{"compound": "reaction Rh(MeCp)(chd)* → Rh(chd)* + (MeCp)* on Rh(211) precovered with 7.9 O per nm²", "system": "1.78 nm² cell, chd: 1,3-cyclohexadiene", "method": "r²SCAN+rVV10//rev-vdW-DF2", "remark": "the same calculation in rev-vdW-DF2 missed its lab check on clean surfaces' barriers; the layer rearranges into a higher form than its reference, and a lower one may exist; an adsorbate's ring lies on the surface, and has nearly left its metal; the slab's lower magnetic state isn't used", "forward activation barrier from the adsorbed reactant [eV]": 0.25}
{"compound": "the reaction cyclo[CCCHCHCHCH]* → CCHCHCHCHC* on Mo/Si-terminated tetragonal MoSi2(110)", "method": "rev-vdW-DF2", "remark": "this method missed its lab check", "forward activation barrier from the adsorbed reactant [eV]": 2.02}
{"compound": "the reaction Hf(HN(CH3)2)CpN* → HfCpN* + HN(CH3)2* on Hf/N-terminated HfN(100)", "method": "optB88-vdW//rev-vdW-DF2", "remark": "the same calculation in rev-vdW-DF2 missed its lab check", "forward activation barrier from the adsorbed reactant [eV]": 0.41}
{"compound": "surface reaction Al(CH3)3_ads → Al(CH3)2_ads + CH3_ads on Mo(110) with a Cl precoverage of 5.3 × 10¹⁴ atoms/cm²", "system": "1.12 nm² surface supercell", "method": "rev-vdW-DF2", "remark": "this method missed its lab check on clean surfaces' barriers; an adsorbed state may be short-lived; the layer rearranges into a higher form than its reference, and a lower one may exist", "forward activation barrier from the adsorbed reactant [eV]": 0.18}